Calculated properties

Crystal, Case, Theory, Remark, Energy of the transition state with respect to a lone neutral passivated site and a free H2O molecule [eV]
threefold-coordinated Si atom (O_3≡Si•) near the interface of SiO2 on polar 4H-SiC faces, "4.6 Å into the amorphous SiO2 from interface 1, the Si face, (0001), of 4H-SiC against SiO2, total charge 0, reaction: Si-F + H2O → Si-OH + HF", r2SCAN, one path at one site in one model; a higher saddle may be missing; not checked against measurements, 1.25